DFT results

tetragonal SiC [I4/mmm], +2% biaxial strain in the (001) plane by MS2 (remark: doubtful) -> electronic DOS in a window of about ±0.4 eV centered on the Fermi energy 0.113 states/eV per atom
hexagonal RhPtCu₆ [P6̄m2], neutral copper vacancy (site 2 of 2), 24-site supercell by PBE -> electronic DOS in a window of about ±0.4 eV centered on the Fermi energy 0.619 states/eV per atom